Computed values

crystal; case; functional; remark; result
Si(111) with one F bonded to every outermost Si atom; "etch step (*Si)SiF3 + Cl(g) → *Si• + SiClF3(g) (Cl• breaking the last Si-Si back bond; once the site has reacted with 2 F2), 1.15 nm^2 surface supercell"; r2SCAN+rVV10; "not checked against measurements; an adsorbed atom starts beneath the surface; its electronic state is in doubt"; E_des of the gaseous product 0.40 eV
adsorbate-free Ir(111); "Ti atom (in C4H12N2Ti; bonded to 2 N, and to 3 Ir of the surface) of the adsorbed product of the step Ti(NMe2)3* → Ti(NMe2)2* + NMe2* (earlier: Ti(NMe2)4 dissociates at its bond to NMe2), adsorbed at an areal density of 0.98/nm²"; r2SCAN on r2SCAN+rVV10 geometries; the product may have lower forms; "ground-state Bader charge of Ti 1.71 e; q_Bader(Ti) with the core hole (hole charge included) 1.35 e; change in adsorbate Bader electron population from the ground state to the core-hole state (overestimates electron transfer) 1.20"